Simulation summary

Compound & Space group & Case & Theory & Remark & net magnetization [μB/atom] \\
\hline
Ba2VO4 & I4/mmm & - & optB88-vdW & - & 0.12 \\
UPt2In & I4/mmm & +2% biaxial strain in the (001) plane & LDA (VWN) & - & 0.00 \\
HgNiC4N4S4 & I-4 & - & r2SCAN meta-GGA & - & 0.14 \\
lithium manganese oxide (Li₁₄Mn₂O₉) & P-3 & ε_biax = +3% in the (0001) plane & DFT (PBEsol) & - & 0.40 \\
molybdenum indium oxide (MoInO₄) & Cmmm & - & BEEF-vdW & - & 0.17 \\
MnFe4Pt3Co4 & Pmmm & - & rMS-RPBEl & - & 1.95 \\
Co-Pt-Ni-Al compound Co₂PtNi₂Al₅ & Amm2 & - & vdW-DF-cx & - & 0.02 \\
beta-U₂N₃ & - & - & DFT-LDA & - & 0.51 \\
Hf-Ti-V-Pd compound HfTiV₂Pd₁₂ & I4/mmm & - & r2SCAN meta-GGA & - & 0.19 \\
chromium vanadium oxide (CrVO₄) & Cmmm & - & rSCAN & doubtful & 0.50 \\
strontium magnesium nickel fluoride (SrMg₂NiF₈) & P2/m & 120-degree spiral spin configuration & DFT (PBEsol) & - & 0.00 \\
Co-Ni compound CoNi₅ & C2/m & - & OFR2 & - & 0.83 \\